Computed values

## VCoSi (F-43m), (110) surface, 5.7 Å film
PBEsol results
calculated energy band gap: 0.00 eV

## rock salt BaTe, (110)-oriented surface, 7.4 Å thin film
HSE06 results
calculated energy band gap: 1.61 eV

## monoclinic AgAlSSe (#9), (010)-oriented surface, 8.2 Å thin film
r²SCAN results
calculated energy band gap: 2.24 eV

## monoclinic BaC₂Cl₂N₂PbS₂ (#6)
rev-vdW-DF2 results
calculated energy band gap: 2.80 eV

## monoclinic ordered CdSe₀.₇₅S₀.₂₅ (#8)
HSE06@PBE results
calculated energy band gap: 1.45 eV

## orthorhombic Mg₃SSeTe (#44)
PBE+D3(BJ) results
calculated energy band gap: 2.05 eV

## trigonal intermetallic Ru₃Co₂NiAl₆ (#164)
PBEsol results
calculated energy band gap: 0.00 eV

## monoclinic AgP₂Se₆V (#5), 2D slab, 1L nanosheet
r2SCAN+D3(BJ) results
remark: doubtful: the cells may differ in a second way, such as a distortion that only some of them made, so their differences needn't come from the stated change
calculated energy band gap: 0.54 eV

## monoclinic hafnium tin oxide HfSnO₄ (#11), (010)-oriented surface, 5.2 Å thin film
PBE0@PBE results
calculated energy band gap: 3.87 eV

## rhombohedral rubidium tin oxide Rb₂Sn₂O₃ (#166)
LDA results
calculated energy band gap: 0.77 eV

## trigonal AsIIr (#156), 2D slab, 4 ML
PBE+D3(BJ) results
calculated energy band gap: 0.00 eV

## CdI2-type HfS₂, 2D slab, 3 ML
LDA results
calculated energy band gap: 1.03 eV
experiment: bulk HfS2 (P-3m1): band gap = 2.0 eV (indirect)

## InGaP2 (P3m1), (11-20) surface, 8.1 Å film
HSE06@PBE results
calculated energy band gap: 2.33 eV
experiment: bulk Ga0.5In0.5P (alloy, F-43m): band gap = 1.9 eV (298 K, direct, random alloy (disordered Ga/In))

## monoclinic Al₃Ga₂InS₄Te₄ (#6)
HSE06 results
calculated energy band gap: 0.00 eV

## rutile HfO₂, (001)-oriented surface, 4.8 Å thin film
HSE06@PBE results
calculated energy band gap: 4.10 eV
experiment: bulk HfO2 (monoclinic, P21/c): band gap = 5.7 eV

## tetragonal IK₂NO₈ (#119)
PBE results
calculated energy band gap: 0.00 eV

## hexagonal tantalum carbide TaC (#194), (11-20)-oriented surface, 7.4 Å thin film
PBE results
calculated energy band gap: 0.00 eV

## monoclinic ordered InSe₀.₅S₀.₅ (#6), 2D slab, 1L nanosheet
r2SCAN+D3(BJ) results
calculated energy band gap: 2.17 eV

## ilmenite-type O₃TiZn, (0001)-oriented surface, 4.6 Å thin film
HSEsol results
calculated energy band gap: 4.53 eV
experiment: bulk O3TiZn (R-3): band gap = 3.06 eV

## trigonal SeTeW (#164)
HSE06@PBE results
calculated energy band gap: 0.95 eV

## chalcopyrite ZnSiP2 (I-42d), (110) surface, 9.5 Å film
PBE results
calculated energy band gap: 1.00 eV
experiment: bulk ZnSiP2 (chalcopyrite, I-42d): band gap = 2.07 eV

## pyrite-type GeO₂
PBEsol+D3 results
calculated energy band gap: 0.71 eV
experiment: GeO2 (amorphous): optical gap = 5.63 eV

## orthorhombic tantalum nickel silicide TaNiSi₂ (#31), (100)-oriented surface, 6.1 Å thin film
PBE results
calculated energy band gap: 0.00 eV

## α-cristobalite O₂Si, (001)-oriented surface, 8.9 Å thin film
HSEsol results
calculated energy band gap: 5.29 eV
experiment: bulk O2Si (phase not stated): band gap = 9.0 eV (300 K)